Simulation summary

Task: estimate the DFT (PBEsol) result for CuTa2O6 in P42/mnm.
Answer: V/N 11.3 Å³/atom

Q: What does MS1 give for Zn$_{2}$TiSe$_{4}$ in I$\bar{4}$2m?
A: The ΔH$_{f}$ is -0.74 eV per atom.

Q: What does WC give for Ca2Si3O8 in C2/m?
A: The theoretical VBM–CBM gap is 4.36 eV.

Task: estimate the DFT (PBEsol) result for MnRhCoAl in P4$_{2}$/mmc.
Answer: density 8.252 g/cc and average distance from each atom to its closest neighbor 2.516 angstrom